First-principles data

1. bilayer of MoSiGeN4 (N-Si-N-Mo-N-Ge-N from the bottom) on MoSi2N4 sliding from AbBcBbA BaAcAaB to AbBcBbA CbBaBbC stacking, sites lettered from the bottom, anions in capitals, strained to a common lattice: r2SCAN+rVV10 (remark: not checked against measurements) interlayer binding energy (in AbBcBbA BaAcAaB stacking) 29.44 meV/Å², sliding barrier (out of AbBcBbA BaAcAaB stacking) 44.50 meV per unit cell, sliding barrier per area (out of AbBcBbA BaAcAaB stacking) 6.046 meV/Å², sliding barrier (out of AbBcBbA CbBaBbC stacking) 0.60 meV per unit cell, peak interlayer shear stress (out of AbBcBbA BaAcAaB stacking) 1263 MPa
2. van der Waals bilayer of monolayer GaSe-type AlSe on polar monolayer α-In₂Se₃-type Ga₂Se₃, 1×1 on 1×1 cells, the polar layer strained to fit, the polar layer's dipole towards GaSe-type AlSe, which lies on its fourfold side: r2SCAN+rVV10 (remark: not checked against measurements) interlayer binding energy 14.96 meV/Å^2, perpendicular distance between facing atomic planes of neighbouring layers 3.350 angstrom, electrostatic potential jump across the slab, top minus bottom vacuum 1.327 V, electron transfer from the polar layer to GaSe-type AlSe -0.67 ×10¹² cm⁻²
3. 4 ML thick MoS₂ film stacked as AbA-CaC-AcA-CbC, sites lettered from the bottom, anions in capitals: rev-vdW-DF2 (remark: not checked against measurements; this method probably binds layers somewhat too strongly) layer-layer binding energy per vdW interface 22.68 meV/Å^2
4. 5-layer WSe₂ slab with layer registry AbA BcB CaC AcA CbC, anions in capitals, sites lettered from the bottom, anions in capitals: rev-vdW-DF2 (remark: not checked against measurements; sensitive to the choice of valence shells) layer-layer binding energy per vdW interface 22.63 meV/Å^2